DFT results

[HSE06] hcp Os (remark: not checked against measurements): ballistic conductance per unit area across the (0001) plane = 1.41 ×10¹⁵ S/m², ballistic conductance per unit area across the (10-10) plane = 1.08 ×10¹⁵ S/m², ballistic conductance per unit area across the (11-20) plane = 1.13 ×10¹⁵ S/m², ballistic conductance per unit area across the (10-11) plane = 1.30 ×10¹⁵ S/m², average Sharvin conductance per unit area over all plane orientations = 1.31 ×10¹⁵ S/m²
[scalar-relativistic r²SCAN] isolated neutral Y–Pb diatomic system, lowest electronic state identified: relative energy E_rel of the second-lowest vs. the lowest electronic configuration found at 0.45 Å = 0.29 eV, relative energy E_rel of the second-lowest vs. the lowest electronic configuration found at 0.5 Å = 0.12 eV, relative energy E_rel of the second-lowest vs. the lowest electronic configuration found at 0.6 Å = 0.34 eV, relative energy E_rel of the second-lowest vs. the lowest electronic configuration found at 0.7 Å = 0.04 eV, relative energy E_rel of the second-lowest vs. the lowest electronic configuration found at 0.8 Å = 0.59 eV, relative energy E_rel of the second-lowest vs. the lowest electronic configuration found at 0.9 Å = 0.76 eV
[RPBE on rescaled rev-vdW-DF2 geometries] Si in place of one Ir atom in the top plane of the Ir(100) surface (remark: the same calculation in rev-vdW-DF2 missed its lab check on pure metals; the real surface reconstructs, unlike this one): E_f(Si_Ir) with respect to solid Si and Ir = -1.10 eV, solute segregation energy (zero at the corresponding site 3.8 Å deep, negative where this site is more stable) = -0.90 eV
[LDA] charge-compensated Sc-doped tetragonal Hf0.5Zr0.5O2 (P42/nmc) with Sc on 6.25% of cation sites and vacancies on 1.56% of O sites, Hf15Zr15Sc2O63 SQS supercell, one configuration, matched to the polar phase's (111) plane at -1% biaxial strain, own lowest-energy orientation (remark: not checked against measurements): average high-frequency dielectric constant ε_∞ = 5.38
[r2SCAN] alpha-Al2O3 [R-3c], interstitial O next to interstitial O, charge -2: Q_Al (Bader, single atom at r = 3.3 Å from the defect centre) = 2.51 e, Q_O (Bader, single atom at r = 3.4 Å from the defect centre) = -1.64 e, Q_O (Bader, single atom at r = 3.8 Å from the defect centre) = -1.66 e
[r²SCAN+rVV10] amorphous Na2Si2O5, reaction Na-O + H2O → Na-OH + H-O of one molecule with one Na-O bond, at one 2.33 Å bond picked as typical, with the attacked Na bonded to 5 O, and the leaving O to 1 Si and 3 Na at angles of 94°, 101° and 113° to the bond, in the product (remark: a learned potential made the glass; other bonds change too; the attacked bond doesn't fully break): net Bader charge of the sodium atom under attack = 0.86 e, QTAIM charge of the leaving O atom = -1.47 e, net Bader charge on the reacting molecule's O = -1.40 e, partial charge (Bader) on the transferred H = 0.64 e
[PBEsol] La-doped wurtzite AlN with La on 33.3% of cation sites, (0001) film, +1% epitaxial strain, one Al32La16N48 SQS supercell (remark: not checked against measurements): lattice parameter a = 3.410 Å, lattice constant c = 5.340 Å
[rev-vdW-DF2] reaction Ru(Me-amd)2(CO)2* + O* → Ru(Me-amd)(CO)2* + CH3NC(CH3)(O)NCH3* on Ru(0001), Me-amd: N,N'-dimethylacetamidinate (remark: this method puts whole depositions too far uphill): Δ_rE for separately adsorbed species = -0.51 eV
[r²SCAN + harmonic transition-state theory] Ni2Al3 [P-3m1], migration of the oxygen interstitial, along the fastest diffusion direction, in the (001) plane (remark: not checked against measurements; a lower path may have been missed; reaching this path from the most stable site may cost more): common logarithm of the diffusion constant in m² s⁻¹ at 100 °C = -19.4, common logarithm of the diffusion constant in m² s⁻¹ at 400 °C = -14.1, common logarithm of the diffusion constant in m² s⁻¹ at 800 °C = -11.7, diffusion E_a (local Arrhenius slope, 400 °C) = 0.88 eV, base-10 logarithm of the Arrhenius prefactor for diffusion in m²/s at 400 °C = -7.5
[r²SCAN+rVV10] yttrium–titanium co-doped tetragonal HfO2 (P42/nmc), on 6.25% and 3.12% of cation sites respectively, with 1.56% of O sites vacant as compensation, zero stress, one Hf29Y2TiO63 special quasirandom structure (SQS): effective coordination number of Y = 7.7, average length of bonds to Y = 2.316 Å, effective coordination number of Hf = 6.7, average length of bonds to Hf = 2.137 Å, effective coordination number of Ti = 4.4, average length of bonds to Ti = 1.887 Å
[LDA] polar Pca2₁ phase of ZrO2 doped with N on 3.12% of anion sites and compensated by vacancies on 1.56% of O sites, Zr32O61N2 supercell, 0% biaxial strain in the (111) film plane, monodomain, long axis in direction 1 and fluorite-referenced polarization in direction 3 (remark: not checked against measurements): piezoelectric charge constant d33,f of a clamped film, perpendicular to the film plane = -1.29 pm/V
[ωB97M-V/C-PCM//B3LYP-D4] HF2⁻-mediated Nb–O bond scission in the Nb2O5 model cluster NbO(OH)2-ONbO(OH)2 in water, 3 additional explicit waters, etchant concentration 1 mol/L, via initial coordination of the entering group to the metal (remark: this method missed its lab check; includes the metal's uptake of water; the metal may hold too few waters; forms with a further bridge, which can be much lower, were left out): relative Gibbs energy of the pre-reactive complex (25 °C, separated reactants as zero) = -14.6 kJ/mol, relative free energy ΔG of IM1 at 25 °C (bond still intact, new ligand other than water at the metal centre, separated reactants taken as zero) = -103.2 kJ/mol, Gibbs energy of the Nb–F bond-forming transition state (TS2) at 25 °C measured from the reactants at infinite separation = -50.6 kJ/mol, G(INT2) − G(separated reactants) at 25 °C (bond intact, new non-aqua ligand on the metal) = -129.4 kJ/mol, free energy of the third activated complex (H transfer) relative to the sum of the individual reactant free energies at 25 °C = -72.4 kJ/mol, ΔG(separated reactants → Int3, 25 °C) with the bond unbroken and a new metal-bound group other than H₂O = -95.5 kJ/mol
[r²SCAN + SOC + Boltzmann transport with a constant mean free path] ThSi2-type BaGe2, geometry optimized at the r²SCAN level (remark: the same calculation in r2SCAN missed its lab check): normal Hall coefficient at 295 K (low field along a, negative for n-type conduction) = 0.638 ×10⁻¹⁰ m³/C, low-field ordinary Hall coefficient R_H at 295 K for B ∥ c = 6.70 ×10⁻¹⁰ m³/C, directional mean of the ordinary Hall coefficient for ω_cτ ≪ 1 at 295 K (R_H < 0 for electrons) = 2.66 ×10⁻¹⁰ m³/C
[scalar-relativistic ωB97M-V] isolated neutral Tc–Pt diatomic system, lowest-energy state found, with respect to the isolated atoms (remark: not checked against measurements): interaction energy ΔE_int at 0.4 Å = 7634.2 eV, interaction energy ΔE_int at 0.45 Å = 5306.1 eV, interaction energy ΔE_int at 0.5 Å = 3764.7 eV, interaction energy ΔE_int at 0.6 Å = 2044.8 eV, interaction energy ΔE_int at 0.7 Å = 1179.9 eV, interaction energy ΔE_int at 0.8 Å = 691.1 eV
[r²SCAN+rVV10//rev-vdW-DF2] step in which adsorbed CH3OH and adsorbed Cl react to give adsorbed CH3O and adsorbed HCl on Co(0001) (remark: the same calculation in rev-vdW-DF2 missed its lab check): ΔE‡ from the separately adsorbed reactants = 1.34 eV
[PBEsol (partly with r²SCAN force constants) + T-matrix and Boltzmann transport] BN [F-43m], tantalum incorporated on the boron sublattice (TaB), neutral charge state, spin moment 2 μ_B, defect density 1×10²⁰ cm⁻³, within the RTA at 300 K (remark: the same calculation in r2SCAN missed its lab check; leaves out scattering by the defect's spin or reorientation; rough, as a distortion around the defect is nearly unstable; the force constants are rough): frequency up to which the spectral thermal conductivity integrates to 50% of κ_lat = 10 THz, Λ_ph at 50% cumulative κ_ph = 110 nm